First-principles data

1. orthorhombic Ag7 Al2 Mg2 in Imm2: r²SCAN number of 4d electrons per silver atom in filled states 9.8, occupied Ag 4d band centre relative to E_F -5.39 eV, number of 3p electrons per aluminum atom in filled states 2.9, occupied Al 3p band centre relative to E_F -3.37 eV
2. orthorhombic Ca2 Ge5 Pt3 in Cmc21: r²SCAN number of 5d electrons per platinum atom in filled states 9.0, occupied Pt 5d band centre relative to E_F -3.93 eV, number of 4s electrons per germanium atom in filled states 1.6, occupied Ge 4s band centre relative to E_F -8.65 eV, number of 4p electrons per germanium atom in filled states 2.9, occupied Ge 4p band centre relative to E_F -3.55 eV
3. triclinic Bi2 Cu1 F12 in P-1: r²SCAN+U+rVV10 number of 2p electrons per fluorine atom in filled states 5.5, normalized first moment of the occupied F 2p projected density of states about the VBM -2.25 eV
4. YMgCu2Ge2 in P-3m1: r²SCAN number of 4p electrons per germanium atom in filled states 3.6, occupied Ge 4p band centre relative to E_F -2.93 eV
5. monoclinic La1 Nb1 O12 P2 S1 in Cc: r²SCAN number of 3p electrons per phosphorus atom in filled states 1.0, normalized first moment of the occupied P 3p projected density of states about the VBM -4.93 eV, number of 3p electrons per sulfur atom in filled states 1.2, normalized first moment of the occupied S 3p projected density of states about the VBM -6.64 eV, number of 2p electrons per oxygen atom in filled states 4.9, normalized first moment of the occupied O 2p projected density of states about the VBM -2.99 eV
6. monoclinic Bi1 Te1 Ti3 in P21/m: r²SCAN number of 5s electrons per tellurium atom in filled states 1.7, occupied Te 5s band centre relative to E_F -12.46 eV, number of 5p electrons per tellurium atom in filled states 4.5, occupied Te 5p band centre relative to E_F -4.17 eV
7. monoclinic C14H15N3OS in P21: r²SCAN+rVV10 number of 2p electrons per nitrogen atom in filled states 3.4, normalized first moment of the occupied N 2p projected density of states about the VBM -4.60 eV, number of 3p electrons per sulfur atom in filled states 3.7, normalized first moment of the occupied S 3p projected density of states about the VBM -3.56 eV
8. monoclinic Ba1 N3 Na1 U1 in C2/c: r²SCAN number of 2p electrons per nitrogen atom in filled states 4.0, normalized first moment of the occupied N 2p projected density of states about the VBM -2.10 eV